Simulation summary

With ωB97X-D3(BJ), we obtain for the reactant complex of the gas-phase ligand exchange Hf(N(CH3)2)4 + Al(CH3)2Cl → Hf(N(CH3)2)3Cl + Al(N(CH3)2)(CH3)2 (singlet state) a r(Al–N) for the bond made in the reaction of 1.94 angstrom and a bond order (Mayer) of the Al–N bond formed on going from reactants to products of 0.56.